Computed values

We ran r2SCAN+rVV10 on diamond(100)-(2×1), with one H on each dimer atom, after replacing 4.0 H per nm² by F (in-plane supercell area: 1.01 nm2) (remark: this method missed its lab check on level shifts) and found that its highest occupied level of the slab's upper half (relative to vacuum) is -5.58 eV and its lowest unoccupied level of the slab's upper half (relative to vacuum) is -0.43 eV.
When the gas-phase protolysis Ru(CH3)Cp(CO)2 + N2H4 → Ru(NH2NH)(CH3)(CO)2 + CpH is calculated with transition-state theory with Eckart tunneling on PBE0-D3(BJ)//ωB97X-D3(BJ) (remark: the same calculation in ωB97M-V missed its lab check on rates), the log10 of the rate constant in cm³ molecule⁻¹ s⁻¹ (100 °C, high-pressure limit) is -27.9, the log10 of the rate constant in cm³ molecule⁻¹ s⁻¹ (200 °C, high-pressure limit) is -24.9, the log10 of the rate constant in cm³ molecule⁻¹ s⁻¹ (300 °C, high-pressure limit) is -23.1 and the log10 of the rate constant in cm³ molecule⁻¹ s⁻¹ (400 °C, high-pressure limit) is -21.9.
We ran DD-r2SCAN + one-dimensional multiphonon theory with HSE06 coupling on a pair made of a P atom occupying a N lattice site and a N vacancy in wurtzite GaN in P63mc, #186 (overall spin moment 0 μB when the defect charge is +1, 1 μB when it is 0, metastable arrangement when it is +1) (remark: from an extrapolated curve; other routes probably dominate; such values missed their lab check badly, and real capture can be far faster) and found that its direct multiphonon capture cross-section at 300 K (electron capture at charge +1) is 2.2e-14 cm².
We ran r2SCAN+rVV10 on a short-circuited Ru(0001)/ZrO2(111)/Ru(0001) capacitor with a polar Pca2_1 film (6 cation planes thick, hcp Ru strained to fit the film, abrupt single-domain model, polarization counted from cubic fluorite, with 1/2 N added for each outermost cation at its top interface) (remark: not checked against measurements) and found that its difference between the polarities in the two interfaces' mean electron barrier (polarized up minus down) is -0.03 eV, its energy difference between the polarities (polarized up minus down) is -0.45 J/m² and its voltage on the top electrode that makes both polarities equally stable (to first order) is 0.64 V.
We ran HSE06 ΔSCF on r2SCAN+rVV10 geometries on a surface O atom (bonded to 2 Hf, and to Al of the adsorbate; 0.4 Å below the adsorbate-free surface's top heavy atom) beside reacted AlCl3 (split into AlCl2 (on Hf and O) and Cl (on Hf)) on hydroxylated monoclinic HfO2(001), with 7.6 bridging OH per nm² (coverage 0.95 per nm²) (remark: its lab check passed, but had no case like this; other products may be lower) and found that its core-level O 1s binding energy (from the vacuum level of the adsorbate-free surface, calibrated to one measured line) is 535.45 eV and its core-level O 1s binding-energy shift (relative to the substrate's own line) is 0.14 eV.
When the Si-decorated Σ13(431)/[-111] STGB in bcc-W (on W sites, solute coverage 3.91 atoms/nm²) is calculated with LAK + Landauer transport (remark: the same calculation in r2SCAN missed its lab check on pure metals' clean boundaries; the solute changed the boundary's structure; the functionals differ widely on the added resistance; may not be converged), the specific resistance added to the clean boundary's is -0.1 fΩ m², the specific resistance is 1.80 fΩ m², the mean electron reflection probability is 56.4 % and the Landauer conductance per area is 0.3133 ×10¹⁵ S/m².
We ran DFT-r2SCAN on a pair made of a Ta atom occupying a Hf lattice site and a Hf vacancy in ordered Hf0.5Zr0.5O2 in Pc, #7 (polar o-phase, (001) planes stacked Hf/Zr/Hf/Zr, q = -1) (remark: such values missed their lab check) and found that its initial-state O 1s binding-energy shift from the perfect crystal (one atom 3.8 Å from the defect's centre) is 0.12 eV and its initial-state O 1s binding-energy shift from the perfect crystal (one atom 4.8 Å from the defect's centre) is -0.07 eV.
We ran HISS on Pt on Si's site next to interstitial Li in diamond cubic Si in Fd-3m (net spin 1 μB at charge 0 and 2 μB at charge -1) (remark: the spin is unsure; such values missed their lab check) and found that its vertical emission energy if radiative (electron capture at charge 0) is 0.24 eV, its vertical photoionization energy (electron release from charge -1) is 0.48 eV, its vertical emission energy if radiative (hole capture at charge -1) is 0.94 eV and its vertical photoionization energy (hole release from charge 0) is 1.18 eV.
We ran r2SCAN on HSE06 geometries on a pair made of a N atom occupying an O lattice site and an Y atom occupying a Ti lattice site in anatase TiO2 (charge +1, spin 1/2, about Cs symmetry, nucleus: N with 1 O at 1.34 Å, 2 Ti at 1.98 to 2.13 Å and 1 Y at 2.42 Å, part of the defect and with the most spin) (remark: the sign means little, as η is near 1) and found that its quadrupole coupling eQVzz/h of ¹⁴N is -4.64 MHz.
We ran DFT-HSE06 on a pair made of a Ga atom occupying a Si lattice site and a Mg atom occupying a Si lattice site in quartz (SiO2) in P3221, #154 (q = 0, S = 1/2, approximately C1 symmetry) and found that its net spin on all the Ga atoms is 0.00 electrons, its net spin on all the Mg atoms is 0.00 electrons, its net spin on all the O atoms is 1.00 electrons and its net spin on all the Si atoms is 0.00 electrons.
We ran DFT-r2SCAN on an O atom (neighbours Ga at 1.82 Å (which has 4 O), Ga at 1.86 Å (4 O), Zn at 1.96 Å (4 O); 3.9 Å from the defect) at an O vacancy with one H 2.3 Å away (charge -1; as H on metal; the missing O was bonded to 2 Ga and 1 Zn; the metals nearest to the vacant site are Zn at 1.2 Å, Ga at 1.7 Å, Ga at 2.5 Å, Ga at 3.0 Å and Ga at 3.1 Å) in amorphous gallium-zinc oxide (2:1 Ga:Zn) (remark: not checked against measurements; a learned potential made the glass; metals trap two of the electrons; without the cell's charged background, about 0.2 eV higher per unit of positive charge; with the core hole its sign may differ) and found that its initial-state O 1s binding-energy shift (relative to its element's mean in the defect-free film) is -0.47 eV and its initial-state O 1s binding-energy shift (relative to the same atom without the defect) is -0.80 eV.
We ran DFT-HSE06 on a pair made of a Ga atom occupying an Al lattice site and an O atom occupying a N lattice site in wurtzite AlN (charge 0, spin 1/2, about Cs symmetry, nucleus: Al with 4 N at 1.87 to 1.90 Å, 3.09 Å from the atom with the most spin, mean of 2 alike) (remark: this charge is never the stable one; the isotropic part lacks core polarization) and found that its principal ²⁷Al hyperfine value (smallest in size) is 17.4 MHz, its principal ²⁷Al hyperfine value (middle in size) is 17.7 MHz and its principal ²⁷Al hyperfine value (largest in size) is 20.5 MHz.